DFT results

With revPBE, we obtain for the (110) surface of Mg2PdZn (space group P4/mmm) (6.8 Å film) (remark: doubtful: it includes the strain energy of another functional's geometry) a surface formation energy of 0.95 J/m2.

Calculations on the (11-20) surface of SnCSi6 (space group R3m) (3.8 Å film) with DFT-PBE yield a surface formation energy of 0.78 J/m2.

Calculations on the CNTaZr(110) surface (space group P4/mmm) (4.5 Å thick film) with DFT-PBEsol yield a surface formation energy of 1.85 J/m2.

With DFT-PBE, we obtain for the (100) surface of Zn2SeS (space group Pmn21) (3.9 Å film) (remark: doubtful: it includes the strain energy of another functional's geometry) a surface formation energy of 0.32 J/m2.

With DFT-PBEsol, we obtain for the Ba2CuO3(001) surface (space group Immm) (19.4 Å thick film) a surface formation energy of 0.48 J/m2.

With PET-OMat-S (machine-learned potential), we obtain for the (100) surface of PtPdSi2 (space group Pmn21) (7.1 Å film) a surface formation energy of 1.31 J/m2.

With PBE+D3(BJ), we obtain for the ordered Mg0.5Zn0.5O(11-20) surface (space group R-3m) (4.6 Å thick film) (remark: doubtful: it includes the strain energy of another functional's geometry) a surface formation energy of 2.55 J/m2.

With PET-MAD-S 1.6 (machine-learned potential), we obtain for the (11-20) surface of Zn2AsI (space group P3m1) (6.2 Å film) a surface formation energy of 0.32 J/m2.

With DFT-r2SCAN, we obtain for the Co2Ir(11-20) surface (space group P-3m1) (5.3 Å thick film) (remark: doubtful: it includes the strain energy of another functional's geometry) a surface formation energy of 2.53 J/m2.

Calculations on the AlCuTi(11-20) surface (space group P3m1) (4.2 Å thick film) with DFT-PBE yield a surface formation energy of 1.44 J/m2.

Measurements on Au (fcc, Fm-3m) find a mean surface energy of 1.4 J/m² (solid surface tension). Calculations on the fcc gold(001) surface (6.1 Å thick film) with optB88-vdW yield a surface formation energy of 1.14 J/m2.

With DFT-PBEsol, we obtain for the (010) face of Ta2O5 (tantalum pentoxide) (space group Cmmm) (19.7 Å thick film) (remark: doubtful: it includes the strain energy of another functional's geometry) a surface formation energy of 0.79 J/m2.

With r2SCAN+rVV10, we obtain for the ordered Hf0.5Ti0.5O2(100) surface (space group C2/m) (10.3 Å thick film) a surface formation energy of 1.27 J/m2.

With PW91, we obtain for the AgMn2Ni(110) surface (space group P4/mmm) (8.1 Å thick film) (remark: doubtful: it includes the strain energy of another functional's geometry) a surface formation energy of 1.49 J/m2.

Calculations on the As2Ga2InP(11-20) surface (space group P3m1) (4.0 Å thick film) with DFT-r2SCAN (remark: doubtful: it includes the strain energy of another functional's geometry) yield a surface formation energy of 0.51 J/m2.

Calculations on the CsGaS2-mC16(001) surface (space group C2/c) (8.3 Å thick film) with PET-OMat-S (machine-learned potential) yield a surface formation energy of 0.33 J/m2.